First-principles data

Crystal, Space group, Theory, Density [g/cm³], Energy above competing phases [meV/atom], Cohesive energy [eV/atom]
Cd2OS, #122, DFT (r2SCAN), 5.59, 72, 2.95
Zn3SeS2, #9, DFT (r2SCAN), 4.56, 6, 3.07